First-principles data

Compound & System & Method & Remark & Mean energy of the Zr d level in the conduction band (above the valence band edge) [eV] & Bottom of the Zr d level in the conduction band (above the valence band edge) [eV] & Top of the Zr d level in the conduction band (above the valence band edge) [eV] & Filling of the Zr d level in the conduction band [%] & Share on Zr of the Zr d level in the conduction band [%] \\
\hline
ZnO (P63mc) with Zr on 1.39% of the Zn sites (5.9×10²⁰ cm⁻³) & periodic array of neutral dopants, at the undoped r2SCAN lattice, no spin-orbit coupling & LAK on r2SCAN geometries & not checked against measurements & 4.09 & 3.96 & 4.17 & 0.0 & 62 \\
P42/mnm SnO$_2$ containing 5.7×10²⁰ Zr atoms/cm³ in place of 2.08% of the Sn atoms & non-SOC calculation, ordered array of neutral impurities, host at its undoped r2SCAN lattice constants & r2SCAN & not checked against measurements & 4.45 & 4.29 & 4.58 & 0.0 & 47 \\
InGaZnO$_4$ in the R3m structure with 25% Zr occupancy of the Ga positions (dopant density 3.1×10²¹ cm⁻³) & gallium and zinc occupying different crystal layers, neutral dopant superlattice, r2SCAN cell parameters of the undoped host, SOC excluded & HSE06 on r2SCAN geometries & not checked against measurements & 6.42 & 5.95 & 6.76 & 0.0 & 59 \\
InGaZnO$_4$ in the R3m structure with 11.1% Zr occupancy of the In positions (dopant density 1.4×10²¹ cm⁻³) & gallium and zinc occupying different crystal layers, neutral dopant superlattice, r2SCAN cell parameters of the undoped host, SOC excluded & TASK on r2SCAN geometries & not checked against measurements & 5.15 & 4.67 & 6.01 & 0.0 & 63 \\